Computed values

compound	space group	system	functional	remark	result	expt.
Ti$_{3}$AlO$_{6}$	P2$_{1}$/c, No. 14	-	r²SCAN	-	crystallographic density D$_{x}$ 4.48 g cm⁻³; energy above the lowest-energy combination of other phases 27 meV/atom; E$_{coh}$ per atom 6.64 eV atom⁻¹; total density of states (TDOS) at E$_{F}$ 0.17 per eV per atom	-
InTl$_{9}$Te$_{6}$	I4/m, No. 87	-	r2SCAN+rVV10	-	elastic shear modulus 14.7 GPa; Young's modulus E 38 GPa	-
Al$_{3}$Mn	Pm-3m, No. 221	(110) surface	r²SCAN	-	specific surface energy 1.19 J m⁻²	-
MgCd2ZnTe4	I-4	-	HSEsol	-	computed band-gap energy 2.07 eV	-
Ge$_{2}$C	Cmmm, No. 65	treated as non-magnetic	r²SCAN	-	ΔH$_{f}$ 0.08 eV atom⁻¹	-
AlCaO$_{2}$	Pc, No. 7	-	r²SCAN	-	total magnetic moment per atom 0.00 μB/atom	-
TcSnO$_{4}$	I4$_{1}$md, No. 109	-	HSE	-	ΔH$_{f}$ -1.62 eV atom⁻¹	-
Al$_{2}$MnSi	P6$_{3}$/mmc, No. 194	-	r²SCAN	-	largest local moment 0.80 μ_B; volume magnetization μ$_{0M}$ 0.00 T; modulus of the electron spin polarization P(E$_{F}$) 0.00 %; energy by which FM order is favored over the best competing order -12 meV per magnetic atom	-
antimony(V) oxide	C2/c, No. 15	-	derived from diffusion Monte Carlo on cohesion (with LDA's fixed nodes) and from the RPA on formation and cohesion (on r2SCAN's orbitals)	-	RPA underestimation of the cohesive energy 0.29 eV atom⁻¹	-
MnGeTeO$_{6}$	Pna2$_{1}$, No. 33	-	r2SCAN+U+rVV10	-	largest local moment 4.00 μ_B; volume magnetization μ$_{0M}$ 0.00 T; energy by which FM order is favored over the best competing order -8 meV per magnetic atom	-
Sn$_{3}$Hf$_{5}$Ba	Pmmm, No. 47	-	r²SCAN	-	crystallographic density D$_{x}$ 10.16 g cm⁻³; energy above the lowest-energy combination of other phases 110 meV/atom; E$_{coh}$ per atom 5.19 eV atom⁻¹; total density of states (TDOS) at E$_{F}$ 0.79 per eV per atom	-
Ga5C4	P63/mmc	-	r²SCAN	-	computed band-gap energy 0.00 eV	-
FeSc2TaS6	I-4m2	-	r2SCAN+rVV10	the magnetic order is undecided	total magnetic moment per atom 0.00 μB/atom	-
MnFe3B2	Amm2	-	r²SCAN	-	ΔH$_{f}$ -0.25 eV atom⁻¹	-
VMgSiO$_{4}$	Imma, No. 74	-	r²SCAN	-	elastic shear modulus 116 GPa; Young's modulus E 292 GPa	-
iron mononitride	F-43m, No. 216	-	r²SCAN	-	computed minimum direct energy gap 0.84 eV	-
InGe$_{3}$N$_{3}$	P2$_{1}$/m, No. 11	-	r²SCAN	-	ΔH$_{f}$ -0.05 eV atom⁻¹	-
aluminum arsenate	Cmmm, No. 65	-	the RPA on formation and cohesion (on r2SCAN's orbitals)	-	formation energy from exact exchange plus RPA correlation (EXX+RPA) -2.29 eV atom⁻¹; cohesive energy in the random-phase approximation 4.94 eV atom⁻¹	AlAsO4 (P3121): formation enthalpy -1431.1 kJ/mol (298.15 K)
Cr$_{2}$MoWC$_{4}$	R-3m, No. 166	treated as non-magnetic	r²SCAN	-	ΔH$_{f}$ 0.18 eV atom⁻¹	-
NaCo2N2	P-3m1	-	r²SCAN	-	mean atomic volume 10.9 A^3/atom	-
CuNaO$_{2}$H	P3m1, No. 156	-	a learned potential, on a structure that the potential relaxed and DFT didn't	-	volume after relaxation with a machine-learning interatomic potential instead of DFT 9.74 A^3/atom; MLIP formation energy (MLIP-relaxed structure, no DFT relaxation) -0.990 eV atom⁻¹; machine-learned force field energy above the hull of competing phases (MLFF-optimised geometry, not optimised by DFT) 222 meV/atom	-
Fe$_{3}$AgS$_{5}$	P2$_{1}$, No. 4	-	HSE	-	computed minimum direct energy gap 1.76 eV	-
AlZnIr$_{4}$Fe$_{2}$	P4/mmm, No. 123	-	r²SCAN	-	total magnetic moment per atom 1.13 μB/atom	-
CrVF8	Cmcm	-	r2SCAN+U+rVV10	-	mean atomic volume 12.8 A^3/atom	-